Calculated properties

In the lab, unstrained InSb (sphalerite, F-43m) shows a band gap of 0.17 eV (300 K, direct).
Task: estimate the DFT (PBEsol) result for wurtzite InSb [P63mc] (+2.25% shear strain between [0001] and [11-20]).
Answer: computed band gap Eg 0.0 eV